Calculated properties

ordered Hf0.5Zr0.5Se2, 2D sheet by optB88-vdW → electron affinity χ 5.3 eV
BiSbIBr5, 2D sheet, biaxially strained in plane by +1.5% by HSE06@PBE (remark: doubtful) → electron affinity χ 4.2 eV
GeS, 2D sheet, biaxially strained in plane by -2.4% by DFT-r2SCAN → electron affinity χ 3.5 eV
SnS2, 2D sheet by DFT-PBEsol → electron affinity χ 5.2 eV
ZrSSe, 2D sheet, biaxially strained in plane by +1.6% by vdW-DF-C09 (remark: doubtful) → electron affinity χ 5.1 eV
HfSSe, 2D sheet by DFT (LDA) → electron affinity χ 5.3 eV
AlN, sheet by HSE06@PBE → electron affinity χ 2.1 eV
SnSSe, 2D sheet, biaxially strained in plane by +1.6% by DFT-PBEsol (remark: doubtful) → electron affinity χ 5.5 eV
WSTe, sheet by DFT-PBE (remark: doubtful) → electron affinity χ 3.1 eV
WSeTe, 2D sheet by HSE06@PBE → electron affinity χ 3.2 eV
SnO, 2D sheet by DFT (LDA) → electron affinity χ 3.2 eV
TlI, 2D sheet, biaxially strained in plane by +1% by DFT-PBEsol → electron affinity χ 2.7 eV
WMoO6, sheet, -1.2% uniaxial strain along a shortest lattice vector by HSE06@PBE (remark: doubtful) → electron affinity χ 6.3 eV
SnPtSe4, 2D sheet by BLYP → electron affinity χ 4.4 eV
GeSSe, 2D sheet, in the unit cell of SnSSe by DFT (LDA) → electron affinity χ 6.2 eV
WSSe, 2D sheet, in-plane uniaxial ε = +1%, ⊥ shortest lattice translation by PBE0@PBE → electron affinity χ 3.1 eV